When the reaction SiH4(g) + NH2* → NH(SiH3)* + H2(g) (exchange with a surface group; the molecule's Si atom gives one of its own H atoms to the leaving group, and takes the surface's) at a surface Ga atom on otherwise clean GaN(10-10) surface (with an H-terminated N neighbour, 1.32 nm² supercell) is calculated with r2SCAN+rVV10 (remark: the reference surface relaxed to a lower form; the surface rearranged as it relaxed), the change in zero-point energy on adsorption, before reaction is 0.09 eV.
We ran r2SCAN+rVV10//rev-vdW-DF2 on the reaction Ir(MeCp)(cod)* → Ir(cyclo[CCH2CH2CHCHCH2CH2CH])(MeCp)* + H* on Ir(211) precovered with 5.5 H per nm² (1.82 nm² cell, cod: 1,5-cyclooctadiene) (remark: the same calculation in rev-vdW-DF2 missed its lab check on clean surfaces' barriers; the barrier may be far too high, as the path may not begin at the reactant's lowest pose; any barrier to entering the layer is left out) and found that its transition-state energy referenced to the vapour-phase reactant is -3.20 eV.
When zinc-blende-type AlN alloyed with Ga and Lu at cation fractions of 16.7% and 16.7%, respectively (cell and ions relaxed to zero stress, single Al32Ga8Lu8N48 SQS cell) is calculated with HSE06 on r2SCAN+rVV10 geometries (remark: not checked against measurements), the relative energy (wurtzite phase = 0) is 57.7 meV per formula unit.
When SiBr4* → SiBr3* + Br* on the Mo/Si-terminated (110) surface of tetragonal MoSi2 is calculated with rev-vdW-DF2 (remark: the barrier may be too low, as DFT didn't follow the whole path), the Br-Si separation at the saddle point for the dissociating bond is 3.89 angstrom, the ν_imag of the transition state (magnitude, slab frozen) is 25 cm^-1, the Bader charge on the adsorbate in the transition state (net) is -0.92 e and the E_ZPE(TS) − E_ZPE(IS) is 0.00 eV.